Simulation summary

gas-phase DEA reaction AsH2(NCO) + e⁻ → AsH(NCO)⁻ + H; CCSD(T)//ωB97X-D3(BJ) (remark: not checked against measurements); thermochemical reaction threshold ΔE(0 K) 1.23 eV
a-In–Ga–Zn–O with cation ratio In:Ga:Zn = 2:2:1, Zn atom (bonded to 5 O; 2.75 Å from the defect) at interstitial H (charge +1; as a hydroxyl; nearest metals In at 2.5 Å, In at 2.7 Å, In at 2.7 Å, In at 2.7 Å and Zn at 2.7 Å); HSE06 on r²SCAN geometries (remark: such values missed their lab check; a learned potential made the glass; includes a lasting rearrangement of the glass); ⁶⁷Zn quadrupole coupling constant (C_Q) -14.3 MHz
a-In–Ga–Zn–O with cation ratio In:Ga:Zn = 1:3:2, O atom (bonded to 2 Ga and 1 Zn; 3.60 Å from the defect) at interstitial H (charge +1; as a hydroxyl; nearest metals Ga at 2.4 Å, Ga at 2.5 Å, Ga at 2.5 Å, Ga at 2.7 Å and In at 3.2 Å); LAK on r²SCAN geometries (remark: such values missed their lab check; a learned potential made the glass); ¹⁷O quadrupolar coupling constant C_Q 3.92 MHz
NHNH(a) → NHN(a) + H(a) on the Ru(10-11) facet; rev-vdW-DF2 (remark: not checked against measurements); surface reaction energy ΔE, each adsorbate in its own cell -0.14 eV
CH3NH2 adsorbed on tetragonal MoSi2(110) with mixed Mo/Si termination; r²SCAN+rVV10//rev-vdW-DF2 (remark: the same calculation in rev-vdW-DF2 missed its lab check on binding energies); Gibbs adsorption energy within the harmonic approximation at 200 °C and 10 Pa -0.17 eV; Gibbs adsorption energy within the harmonic approximation at 300 °C and 10 Pa 0.08 eV; Gibbs adsorption energy within the harmonic approximation at 400 °C and 10 Pa 0.32 eV
single Mo adatom on unpassivated W-terminated WC(0001); transition-state theory on rev-vdW-DF2 with r²SCAN+rVV10's prefactor (remark: the same calculation in r2SCAN+rVV10 missed its lab check on barriers); surface-diffusion hop rate per path, lowest-barrier direction, 25 °C 30000 s⁻¹; surface-diffusion hop rate per path, lowest-barrier direction, 100 °C 1.1e+06 s⁻¹; surface-diffusion hop rate per path, lowest-barrier direction, 250 °C 7.4e+07 s⁻¹; surface-diffusion hop rate per path, lowest-barrier direction, 400 °C 7.4e+08 s⁻¹
aqueous-phase conversion of [Y(H2O)8]³⁺ to [YF(H2O)7]²⁺ by coordination of F⁻ and loss of H2O; ωB97M-V/SMD//B3LYP-D4 with no outer waters (remark: this method missed its lab check; the method's mean absolute error on like measurements is 8.1 log units); log K for binding at 25 °C 18.3; standard reaction Gibbs energy at 25 °C -104.5 kJ/mol
dissociative ionization of gaseous CdI by electron impact to give Cd + I⁺ + 2 e⁻; PBE0-D3(BJ)//ωB97X-D3(BJ) (remark: not checked against measurements); thermochemical reaction threshold ΔE(0 K) 11.50 eV
hydroxylated monoclinic ZrO2(-111), with 4.5 bridging OH per nm², reaction O-H* + MoO2Cl2 → O-MoO2Cl* + HCl at a full inhibitor layer of acetylacetone (enol) (bound by Hacac + OH* → C5H7O2* + H2O; 3.0 per nm²), 1.33 nm² cell, gas at 10 Pa; transition-state theory on ωB97M-V//r²SCAN+rVV10 (remark: not checked against measurements; with estimated vibrations); kB T² d ln k/dT for the reaction from the adsorbed state at 400 °C 1.28 eV; log10 of the first-order rate constant for reaction of the adsorbed species, in s⁻¹, at 400 °C 3.6; common logarithm of the rate coefficient for the reverse process (per second) at 400 °C 5.4; Arrhenius activation energy for desorption of the gaseous product at 400 °C 0.40 eV; log10 of the first-order rate constant for desorption of the gaseous product in s⁻¹ at 400 °C 12.2; lg of the reactive collision probability at the surface at 400 °C -8.0
NiCuSb2 (space group P-3m1); RPBE (remark: not checked against measurements); total EPC strength λ 0.334; λtr (∥ a) 0.337; transport EPC constant λtr (c axis) 0.346; logarithmically averaged phonon energy ħω_log 11.5 meV
Mo (space group Im-3m), randomly placed interstitial N atoms, 6.0 per 100 lattice sites, atoms at rest, averaged over directions; PBEsol + Kubo-Greenwood (remark: not checked against measurements); residual resistivity ρ0 34.6 μΩ·cm; specific residual resistivity of the defects ρ0/c 5.8 μΩ cm per % of sites
O adatom on free-standing monolayer MoSi2N4; hybrid DFT (HSE06) (remark: such values missed their lab check); ε(0/1+) − Ev -0.16 eV; Ec − ε(0/1+) 2.45 eV; absolute (+1/0) transition level (vacuum level = 0) -5.96 eV; ε(1-/0) − Ev 0.53 eV; Ec − ε(1-/0) 1.75 eV; absolute (0/-1) transition level (vacuum level = 0) -5.26 eV
free-standing porous graphene (ten atoms of two edge-sharing hexagons removed, all 8 rim atoms singly H-terminated) with one Cl2 molecule on it; HSE06-D3(BJ) on r²SCAN+rVV10 geometries (remark: r2SCAN+rVV10 missed its lab check on the few such cases measured; the molecule can also react with the sheet); physical adsorption energy (negative = energetically favorable) -0.190 eV
bare TiN(100), reaction [C4H9S]* + WCl5 → Cl* + [C4H9S]WCl4 at a full inhibitor layer of butanethiol (bound by BuSH → C4H9S* + ½ H2; 5.6 per nm²), less one molecule per cell,, 1.78 nm² cell, gas at 10 Pa; transition-state theory on r²SCAN+rVV10 (remark: not checked against measurements; from a constrained structure, not a true saddle; in the adsorbed product the ligand only bridges to the surface; other bonds change too; the reference layer relaxed to a lower form; the top may be a constrained point on the way into the layer; with estimated vibrations); common logarithm of the rate coefficient for the reverse process (per second) at 400 °C 5.0
nitrogen at the coherent interface between copper (111) and bilayer hexagonal BN, 0.66 nm² of interface per solute atom, surface cell ratio 1:1, relative rotation 0°, residual BN strain 0.7% / 0.7%; RPBE+D4 (remark: the same calculation in r2SCAN missed its lab check; an idealized interface, with no sites tried inside the BN; includes a transfer of charge that parted faces wouldn't have); Δ(2γ_int) per solute atom in the Rice-Wang model, solute on the BN fracture surface (negative = embrittling) 3.33 eV
amorphous SiO2 with 4.1 OH/nm², tricarbonyl(cycloheptatriene)molybdenum adsorbed on a full inhibitor layer of (dimethylamino)trimethylsilane (bound by SiMe3(NMe2) + H* → SiC3H9* + C2H7N; 2.8 per nm²), less one molecule per cell,, surface cell area 1.45 nm², p = 10 Pa; transition-state theory on r²SCAN+rVV10 (remark: not checked against measurements; one patch of a glass that a learned potential made; the slab has a lower form; with estimated vibrations); log10 θeq of the intact molecule at 250 °C, neglecting reactions -7.6
GaN with 8.33% cation-site In doping in the layered-hexagonal (h-BN-type) phase, layers held planar, zero external stress, random alloy modelled by one Ga44In4N48 SQS; HSE06 on r²SCAN+rVV10 geometries (remark: this method missed its lab check); computed energy band gap (counting any defect levels) 2.52 eV
gas-phase reaction SnH3(OSiMe3) → SnH3 + OSiMe3; PBE0-D3(BJ); interatomic distance from tin to the oxygen atom of the leaving ligand in the reactant 1.957 angstrom; total Wiberg-Mayer bond index to the leaving ligand 0.72; relaxed force constant (1/compliance constant) of the scissile bond 325 N/m; QTAIM charge of the leaving ligand in the reactant -0.67 e; electronic bond dissociation energy without fragment relaxation 395 kJ/mol
wurtzite CoO(0001) with 5.7 bridging OH per nm² (a model of native cobalt oxide), reaction [C4H9S]* + Ru(EtCp)2 → EtCp* + [C4H9S]Ru(EtCp) (Ru(EtCp)2 = bis(ethylcyclopentadienyl)ruthenium) at a full inhibitor layer of butanethiol (bound by BuSH + OH* → C4H9S* + H2O; 5.7 per nm²), surface cell area 1.40 nm², p = 10 Pa; transition-state theory on optB88-vdW//r²SCAN+rVV10 (remark: not checked against measurements; a structure isn't fully relaxed; from a constrained structure, not a true saddle; this method nearly closes the oxide's gap; with estimated vibrations); log10 of the first-order rate constant for reaction of the adsorbed species, in s⁻¹, at 250 °C -80.9
vapor-phase AlH2(NCO) splitting into neutral AlH2 and NCO fragments; r²SCAN-D4//ωB97X-D3(BJ) (remark: not checked against measurements); bond dissociation energy (BDE) at 0 K 5.15 eV
Cu (copper) (space group Fm-3m), (5 5 -1) free surface, unreconstructed (110) vicinal; RPBE on rescaled PBEsol geometries (remark: not checked against measurements); work function Φ 4.21 eV
H-terminated Si(111) with one H per top-layer Si atom, etch step (*Si)SiHF2 → *SiH + SiF2(g) (SiF2 leaving), in-plane supercell area: 1.15 nm2; transition-state theory on r²SCAN+rVV10 (remark: this method missed its lab check on barriers); log10 of the barrier-crossing rate constant in s⁻¹ at 25 °C -24.6; log10 of the barrier-crossing rate constant in s⁻¹ at 250 °C -8.5; log10 of the barrier-crossing rate constant in s⁻¹ at 600 °C 0.1
transition state of the gas-phase oxidative addition Ir(acac) + H2O → IrH(acac)(OH), singlet path; acac: acetylacetonate; ωB97X-D3(BJ); absolute value of the imaginary frequency 1169 1/cm; net Hirshfeld charge on the first reactant moiety 0.09 e
SiHF3(ads) → SiHF2(ads) + F(ads) on NiSi(111) with mixed Ni/Si termination; optB88-vdW//rev-vdW-DF2 (remark: the same calculation in rev-vdW-DF2 missed its lab check); activation energy from the adsorbed reactant 0.89 eV; ETS relative to the gas-phase reactant 0.58 eV
amorphous WO3 with 4.1 OH per nm² (a model of tungsten's native oxide), tricarbonyl(trimethylenemethane)ruthenium adsorbed, 1.46 nm² cell; transition-state theory on optB88-vdW//r²SCAN+rVV10 (remark: not checked against measurements; one patch of a glass that a learned potential made); Arrhenius activation energy for molecular desorption (250 °C) 0.73 eV; decadic logarithm of the molecular desorption rate constant in s⁻¹ at 150 °C 8.4; decadic logarithm of the molecular desorption rate constant in s⁻¹ at 250 °C 10.1; decadic logarithm of the molecular desorption rate constant in s⁻¹ at 350 °C 11.2; decadic logarithm of the molecular desorption rate constant in s⁻¹ at 450 °C 12.0
gas-phase dissociative electron attachment e⁻ + NiCp(OH) → Ni(OH) + Cp⁻; ωB97M-V//ωB97X-D3(BJ) (remark: not checked against measurements); thermochemical reaction threshold ΔE(0 K) 1.65 eV
LaF3(0001), ligand transfer F* + Hhfac → hfac* + HF, which hands hfac to a top La atom (originally bonded to 9 F), 1.33 nm² cell; r²SCAN+rVV10; ZPE correction to E_ads before reaction 0.03 eV; zero-point contribution to the reaction energy with reactants and products both at infinite separation -0.08 eV
charge-compensated La-doped tetragonal Hf0.5Zr0.5O2 (P42/nmc) with La on 6.25% of cation sites and vacancies on 1.56% of O sites, Hf15Zr15La2O63 SQS supercell, one configuration, matched to the polar phase's (111) plane at +1% biaxial strain, own lowest-energy orientation; DFT (r2SCAN) (remark: not checked against measurements; the tetragonal cell is distorted, and is tetragonal only on average); tr(ε∞)/3 4.82
gas-phase dissociation tBuSH⁻ (in loosely held pieces) → StBu⁻ + H, parent molecule: tert-butanethiol; ωB97M-V//ωB97X-D3(BJ) (remark: not checked against measurements; the ion is at best metastable); dissociation energy at 0 K 1.18 eV
the reaction SiI2N(CH3)2* → N(CH3)2* + SiI2* on Si-terminated C49-TiSi2(021) (axes a < c < b); harmonic transition-state theory on rev-vdW-DF2 (remark: this method missed its lab check on barriers; an adsorbate has partly split; the saddle has no imaginary mode on a rigid slab; further bonds break past the saddle); log₁₀(k_−1/s⁻¹), reverse step, per site with θ = 1 for each reacting adsorbate, T = 300 °C 7.3
H interstitial in amorphous In-Ga-Zn-O (In:Ga:Zn = 10:1:1); DD-PBE0 (remark: a learned potential made the glass; not checked against measurements); standard deviation across samples of the (+1/-1) charge transition level, using the most stable site for each charge state (hydride only for charge -1) 0.11 eV
H_i defect in amorphous Ga-Zn oxide, cation ratio Ga:Zn = 1:5, 150-atom supercell, sample 1; HSE06 (relaxed in HSE06) (remark: a learned potential made the glass; not checked against measurements; the RPA puts such levels lower in energy); (+1/-1) transition level below the conduction band minimum (most stable site for each charge state, hydride only for charge -1) -0.45 eV; energy separation EC − ET for the +1/-1 transition between the lowest-energy sites of the two charge states -0.36 eV